First-principles data

LDA gives a bilayer of GaSe-type Ga2SeTe (Te-Ga-Ga-Se from the bottom) on ZrSe2 sliding from AbC AbbA to AbC BccB stacking (sites lettered from the bottom, anions in capitals, strained to a common lattice) (remark: not checked against measurements; rough, as the gap is nearly or fully closed; the LDA lacks long-range dispersion) an interlayer binding energy (in AbC AbbA stacking) of 13.59 meV/Å².

optB86b-vdW predicts that an antiparallel vdW heterojunction of 1L MgCl$_2$ on 1L PtSe$_2$ during interlayer slip from AbC-AcB to AbC-BaC (stacking written from the bottom layer up, anion sites capitalized, lattice mismatch fully accommodated by strain) (remark: not checked against measurements; sensitive to the choice of valence shells) has an interlayer binding energy (in AbC BaC stacking) of 16.82 meV/Å², a sliding barrier (out of AbC BaC stacking) of 12.49 meV per unit cell, a sliding barrier per area (out of AbC BaC stacking) of 1.065 meV/Å², a sliding barrier (out of AbC AcB stacking) of 11.21 meV per unit cell and a peak interlayer shear stress (out of AbC BaC stacking) of 245 MPa.